Simulation summary

formula & symmetry & case & theory & result \\
\hline
CFe$_{2}$Zr & Fm-3m, No. 225 & on the lattice of TiFe2C & GGA-PBEsol & maximum local spin moment 0.000 μB \\
Co$_{3}$Fe$_{2}$Ni$_{3}$ & Pmmm, No. 47 & - & r²SCAN & electronic density of states at the Fermi level N(E$_{F}$) 0.658 states/eV per atom; spin polarization P close to the Fermi level -62.42 %; maximum local spin moment 3.005 μB \\